When the (110) cubic PtZnIn surface (No. 216) (4.3 Å thick film) is calculated with TM, the density of states within about 0.2 eV of the Fermi level is 0.360 states/eV per atom.
When the (110) surface of K3CrH6 (Fm-3m) (8.9 Å film) is calculated with PBEsol, the magnetic moment is 0.3 μB per atom.